Simulation summary

According to ωB97X-D3(BJ), the transition structure for formation of WBr4Cl and TiBrCl3 via gas-phase ligand exchange of WBr5 with TiCl4 (doublet path, step 1 of 2) has a r(W–Br) of the scissile bond of 2.44 angstrom, a tungsten-bromine bond order from Mayer analysis for the bond that the reaction breaks of 1.05, a r(Ti–Cl) of the scissile bond of 2.19 angstrom, a titanium-chlorine bond order from Mayer analysis for the bond that the reaction breaks of 1.03, a W-Cl internuclear distance for the bond formed in going from reactants to products of 3.12 angstrom and a Mayer bond order of the W–Cl bond formed in the reaction of 0.23.
According to DFT (r2SCAN), one impact of a neutral 5 eV Cl atom on amorphous SiO2 with free OH at a surface density of 1.4 groups/nm² (incident along the normal, on a line that passes 0.34 Å from O 0.6 Å below the top and 1.46 Å from Si 1.2 Å below the top, slab at 0 K, at the moment of the greatest force on the projectile) (remark: not checked against measurements; one trajectory, not a mean; a learned potential made the glass) has an E_pot − E_pot(slab at rest, projectile at ∞) of 1.66 eV.
According to r2SCAN with a full core hole, an O atom (neighbours Ga at 1.81 Å (which has 4 O), In at 2.11 Å (6 O), In at 2.34 Å (5 O); 3.36 Å from the defect) at an O vacancy (charge +2; the missing O was bonded to 1 Ga and 2 Zn; nearest metals Zn at 2.3 Å, Ga at 2.3 Å, Ga at 3.0 Å, Zn at 3.2 Å and Ga at 3.8 Å) in low-density non-crystalline InGaZnO4 (mass density 5.53 g/cm³) (remark: such values missed their lab check; a learned potential made the glass; includes a lasting rearrangement of the glass) has a defect-induced shift of the same atom's O K-edge onset of -0.21 eV and an O K-edge XANES centroid shift (same atom, with defect minus without) of 0.20 eV.
According to rev-vdW-DF2, an ordered monolayer of the thiol C10H5F17S (R-SH → RS* + H*, R = 1H,1H,2H,2H-perfluorodecyl, H* on a surface anion) on bare tetragonal SrTiO3(001), TiO2-ended (2.2 molecules per nm², 2 per cell) (remark: this kind of calculation missed its lab check; such tilts were far too large) has an average chain tilt angle with respect to the surface normal of 54 deg.
According to G0W0@ωB97X-D3(BJ)//ωB97X-D3(BJ), gaseous SiCpCl (name: chloro(cyclopentadienyl)silicon) (remark: not checked against measurements) has an ionisation energy of occupied level 11, counted from the highest, degenerate levels grouped of 23.0 eV, an ionisation energy of occupied level 12, counted from the highest, degenerate levels grouped of 24.5 eV and an ionisation energy of occupied level 13, counted from the highest, degenerate levels grouped of 27.6 eV.
At the rev-vdW-DF2 level, Al(C2H5)2(acac) adsorbed on Al-terminated Ni2Al3(10-11) (acac: acetylacetonate) shows a closest C(ads)–Al(surf) contact of 2.14 angstrom, a closest O(ads)–Al(surf) contact of 1.88 angstrom, a d(Al–C) in the adsorbate of 1.98 angstrom, a length of the longest C-C bond within the adsorbed species of 1.54 angstrom, a length of the longest Al-O bond within the adsorbed species of 1.89 angstrom and a length of the longest C-O bond within the adsorbed species of 1.49 angstrom.
According to hybrid DFT (HSE06), an arsenic substitutional on oxygen in α-aluminum(III) oxide (R-3c) (net spin 0 μB at charge +3 and 1 μB at charge +2, in a metastable form at charge +2) (remark: it has rearranged away from the named sites; one charge is never the lowest (negative U); from an extrapolated curve; such barriers missed their lab check, and real ones can be far lower) has a ΔE_b for electron capture, q = +3 (classical, from potential energy curves along the configuration coordinate) of 0.56 eV.
At the transition-state theory on HSE06-D3(BJ)//r2SCAN+rVV10 level, the reaction O-H* + ZnMe2 → O-ZnMe* + CH4 (first ligand exchange) on monoclinic HfO2(-111) bearing 2.3 terminal OH and 2.3 bridging OH per nm² (hydroxylated) (1.31 nm² cell) (remark: r2SCAN+rVV10 missed its lab check on barriers; the reference surface relaxed to a lower form) shows a log10 of the gas-surface reaction rate per available site (s⁻¹) at a reactant partial pressure of 1 Torr and 400 °C of 4.3, a log10 k for the surface reaction of the adsorbed reactant (k in s⁻¹, 100 °C) of 0.9, a log10 k for the surface reaction of the adsorbed reactant (k in s⁻¹, 200 °C) of 3.6, a log10 k for the surface reaction of the adsorbed reactant (k in s⁻¹, 300 °C) of 5.4 and a log10 k for the surface reaction of the adsorbed reactant (k in s⁻¹, 400 °C) of 6.6.
According to PBEsol ΔSCF on r2SCAN+rVV10 geometries, a Cl atom (no bond to the surface; accepting an H bond from O) of reacted Cl2 (split into Cl (on Ge) and Cl (with no bond to the surface)) on OH/H-terminated Ge(100)-(2×1) (one of each per dimer, all OH on the same side of the dimer row) (coverage 0.78 per nm²) (remark: other products may be lower) has a Cl 2p3/2 binding energy (referenced to the vacuum level of the adsorbate-free surface, calibrated to one measured line) of 201.90 eV.
According to RPBE-D3(0) on r2SCAN+rVV10 geometries, one N atom on free-standing graphene with a divacancy rebuilt as three pentagons and three heptagons (remark: r2SCAN+rVV10 missed the one such barrier measured; bonds of the sheet break open; only between two bound sites, not for getting free; leaving the opening costs more; partly strain, at r2SCAN+rVV10's lattice constant) has an activation energy for crossing the sheet from the site where it lands of 0.40 eV.
According to HISS, interstitial H near the interface of Al2O3 on In-terminated InP(001) (6.1 Å into the InP from interface 2, the lower cation-terminated (001) face of InP against Al2O3, bonded to 1 P at charge +1, bonded to 1 In at charge -1) (remark: one site in one model; shallow levels aren't counted; its depth differs with its charge) has a preferred charge state in the p-type limit (Fermi level at the InP VBM) of 1 e and an equilibrium charge state with E_F at the conduction band edge of InP of -1 e.
According to hybrid DFT (HSE06), a single arsenic vacancy near the interface of fully strained Al0.25Ga0.75As on (001)-oriented GaAs (9.2 Å into the GaAs from interface 1, at a site bonded to 4 Ga) (remark: one site in one model; a metastable level; the defect moves or rebonds away from this site; not converged with the cell's size; this method missed its lab check) has a -1/-2 trap level above the GaAs valence band edge of 1.18 eV, a (-1/-2) charge transition level below the CBM of GaAs of 0.07 eV, a -1/-2 trap level above the Al0.25Ga0.75As valence band edge of 1.32 eV, a (-1/-2) charge transition level below the CBM of Al0.25Ga0.75As of 0.25 eV, a -2/-3 trap level above the GaAs valence band edge of 0.72 eV and a (-2/-3) charge transition level below the CBM of GaAs of 0.53 eV.
According to LAK on r2SCAN geometries, an In atom (bonded to 5 O at 2.13 to 2.16 Å) in amorphous In-Ga-Zn oxide (In:Ga:Zn = 3:1:1) (defect-free, quenched sample 6) (remark: such values missed their lab check, which had only other elements; a learned potential made the glass) has a C_Q(¹¹⁵In) of 214 MHz.
According to r2SCAN+rVV10, the band of the symmetric N-H stretch of weakly hydrogen-bonded NH2 bonded to Hf and Si (2 modes per cell) at the reacting site after the step N-HfCl3* + N2H4 → N-HfCl2(NHNH2)* + HCl (earlier: HfCl4 binds at N-H and loses Cl as HCl) on β-Si3N4(0001) with NH2 and NH coverages of 6.0 and 6.0 nm⁻² (1.5 nm² cell) (remark: the product may have lower forms) has an average length of the stretching bonds of 1.017 angstrom, a Cartesian interatomic force constant along the bond of 39.6 eV/Å² and a hydrogen bond length H···Cl or H···N of 2.31 angstrom.
According to G0W0@ωB97X-D3(BJ)//ωB97X-D3(BJ), gaseous SiCl2Br (name: bromodichlorosilyl radical) (remark: not checked against measurements) has an ionisation energy of occupied level 13, counted from the highest, degenerate levels grouped of 25.6 eV and an ionisation energy of occupied level 14, counted from the highest, degenerate levels grouped of 26.4 eV.
According to rev-vdW-DF2, the reaction Rh(MeCp)(chd)* + O* → Rh(cyclo[C(CH2)CHCHCHCH])(chd)* + OH* on Rh(211) precovered with 7.9 O per nm² (1.78 nm² cell, chd: 1,3-cyclohexadiene) (remark: the layer rearranges into a higher form than its reference, and a lower one may exist) has a stretched C-H bond length in the TS geometry (bond breaking) of 1.34 angstrom, a H-O separation at the saddle point for the nascent bond of 1.40 angstrom, a modulus of the imaginary harmonic frequency of the transition structure on a rigid slab of 1401 cm⁻¹, a net atomic Bader charges summed over the adsorbate in the transition state of -0.21 e and a ZPE correction to E_a,fwd of -0.15 eV.
According to DFT (r2SCAN), Au on C's site in Ta2C (P-3m1) has a QTAIM atomic charge q(Au) of -1.70 e, a magnetic moment on the Au atom of 0 μ_B, a defect relaxation volume of 19.3 Å³ and a closest Au-Ta contact of 2.38 angstrom.
At the r2SCAN+rVV10 level, Sr,Mo:HfO2, orthorhombic Pbcn, 3.12% Sr + 3.12% Mo on cation sites (stress-free, one quasi-random Hf30SrMoO64 cell) shows a cell volume per cation of 36.41 Å³.
According to rev-vdW-DF2 on r2SCAN+rVV10 geometries, one Se atom on free-standing monolayer 1H-WS2 with two S vacancies, one in each face and as close as they can be (remark: barely checked against measurements) has an atomic binding energy at the strongest binding site (free-atom reference, exothermic positive) of 5.09 eV and an energy of the deepest site relative to adsorption on the pristine sheet of -3.59 eV.
According to r2SCAN on HSE06 geometries, an iron substitutional on gallium neighboring a zinc substitutional on gallium in β-gallium sesquioxide (C2/m) (charge +1, spin 3/2, on the Ga site with 4 O at a mean 1.84 Å and the Ga site with 6 O at a mean 2.00 Å, about C1 symmetry, nucleus: O with 1 Fe at 1.81 Å and 2 Ga at 1.93 to 2.07 Å, 1.81 Å from the atom with the most spin) (remark: the ground state is unsure; in a test radical the isotropic part was over 25% off the all-electron value) has an a_iso(¹⁷O) of -8.80 MHz and an anisotropic ¹⁷O hyperfine coupling constant b (A∥ = a + 2b) of 6.28 MHz.
According to RPBE//rev-vdW-DF2, the bond scission HCHO(a) → HCO(a) + H(a) on Mo(110) with an ethylbenzene adlayer of 1.7 molecules/nm² (1.75 nm² cell, PhEt: ethylbenzene) (remark: the search may have missed a lower arrangement of the layer; any barrier to entering the layer is left out) has a transition-state energy referenced to the vapor-phase reactant of -0.94 eV.
At the RPBE ΔSCF on r2SCAN+rVV10 geometries level, a C atom (in C5H14NSi; bonded to 2 H and N, and to 3 Ti of the surface) of reacted SiMe3(NMe2) (split into C5H14NSi (on Ti) and H (on Ti)) on uncovered (0001) face of titanium (coverage 0.84 per nm²) (remark: not checked against measurements; other products may be lower) shows a core-level C 1s binding-energy shift (relative to C bonded to 3 H and N in gaseous SiMe3(NMe2), after adding the adsorbate-free surface's work function) of -1.70 eV.
According to hybrid DFT (HSE06), a near-interface Si vacancy, SiO2 on relaxed (001) Si0.75Ge0.25 (3.8 Å into the Si0.75Ge0.25 from interface 1, at a site bonded to 1 Ge + 3 Si) (remark: one site in one model; one charge is only metastable; includes a wider rearrangement of the stack; the carrier is trapped on other atoms nearby; its rebonding leaves an atom further out short of a bond; the defect moves or rebonds away from this site; not converged with the cell's size; this method missed its lab check) has a -1/-2 trap level above the Si0.75Ge0.25 valence band edge of 1.07 eV, a (-1/-2) charge transition level below the CBM of Si0.75Ge0.25 of -0.06 eV, a (-1/-2) charge transition level above the a-SiO2 VBM of 5.23 eV and a CTL (-1/-2) depth below the a-SiO2 CBM of 2.24 eV.
According to HISS, an N vacancy near the interface of SiO2 on GaN(1-100) (1.7 Å into the GaN from interface 1, at a site bonded to 4 Ga) (remark: one site in one model; one charge is only metastable; the same calculation in HSE06 missed its lab check) has a -2/-3 trap level above the GaN valence band edge of 4.98 eV.